formula; case; functional; remark; reaction energy for Ge doping that consumes rutile GeO2 and yields monoclinic ZrO2 [eV per Ge]
slab model of the monoclinic ZrO2 (001) surface (P21/c, free-standing, 6 cation layers); 2×1 cell, bare, doped with 1 Ge for Zr per 54 Å² cell, dopants in the outermost cation layer; one-shot HSE06 on r²SCAN+rVV10 orbitals and geometries; not checked against measurements; -0.709